PBE0-D3(BJ) run on the gas-phase reaction [Ti(NCO)4]2 → 2 Ti(NCO)4 (remark: not checked against measurements) finished: dissociation enthalpy at 298 K = 45.8 kJ mol⁻¹, reaction entropy change at 298 K, 1 bar = 178 J/(mol K)
HSE06 run on InGaZnO4 in P2/m, rhenium-on-gallium substitution (Re_Ga), Ga and Zn ordered in rows, charge +3, spin 1/2, about Cs symmetry, nucleus: Ga with 4 O at 1.84 to 1.93 Å, 3.29 Å from the atom with the most spin (remark: the isotropic part lacks core polarization) finished: smallest-magnitude principal value of the ⁶⁹Ga hyperfine tensor = 59.8 MHz, intermediate-magnitude principal value of the ⁶⁹Ga hyperfine tensor = 60.5 MHz, ⁶⁹Ga A-tensor eigenvalue of largest magnitude = 70.6 MHz
PBEsol on HSE06 geometries run on β-Si3N4, defect pair of a carbon-on-silicon substitution and a phosphorus-on-silicon substitution (C_Si–P_Si), charge 0, spin 1/2, about C1 symmetry, nucleus: Si with 4 N at 1.75 to 1.78 Å, 2.99 Å from the atom with the most spin (remark: the isotropic part lacks core polarization) finished: ²⁹Si isotropic hyperfine coupling constant = -78.1 MHz, anisotropic HF interaction constant b for ²⁹Si (defined by A∥ = a + 2b) = -4.08 MHz
r²SCAN ΔSCF run on C in Fd-3m, substitutional arsenic impurity (As_C), charge +1, atom: C with 3 C at 1.52 Å and 1 As at 1.77 Å, 1.8 Å from the defect (remark: such values missed their lab check) finished: initial-state term of ΔEB(C 1s) (defective minus perfect crystal) = 0.85 eV
rev-vdW-DF2//r²SCAN+rVV10 run on Ru(0001) carrying one adatom, reaction Ru* + 2 HCOOH(g) → Ru(HCOO)2(g) + H2(g) at the added Ru atom (originally bonded to 3 Ru), 1.57 nm² cell (remark: not checked against measurements; its electronic state is in doubt) finished: overall ΔE per removed atom = 2.04 eV
LDA run on polar orthorhombic (Pca21) HfO2 with Sc on 3.12% of the cation sites and Ta on 3.12% of the cation sites, stress-free, one quasi-random Hf30ScTaO64 cell, single domain, axis 1 the long one and 3 along the polarization as counted from fluorite (remark: not checked against measurements) finished: piezoelectric tensor component e33 = -1.45 C/m2, piezoelectric tensor component e31 = -1.31 C/m2, piezoelectric tensor component e32 = -1.37 C/m2, piezoelectric tensor component e15 = -0.17 C/m2, piezoelectric tensor component e24 = 0.71 C/m2
transition-state theory on r²SCAN+rVV10 run on stepped W(110) surface with a single Ir adatom at a close-packed step (remark: this method missed its lab check on barriers; the program warned about an electronic state; the slab's magnetism may be an artefact; the prefactor is assumed, and may be tenfold off) finished: interlayer mass-transport rate per path, exchange mechanism, downward, at 25 °C = 4.4e-14 s⁻¹, interlayer mass-transport rate per path, exchange mechanism, downward, at 100 °C = 5.4e-09 s⁻¹, interlayer mass-transport rate per path, exchange mechanism, downward, at 250 °C = 0.0034 s⁻¹, interlayer mass-transport rate per path, exchange mechanism, downward, at 400 °C = 5.6 s⁻¹
ωB97M-V//ωB97X-D3(BJ) run on gas-phase dissociation SeEtCl⁻ → SeCl⁻ + C2H5 (remark: not checked against measurements) finished: dissociation energy D_0 = 1.63 eV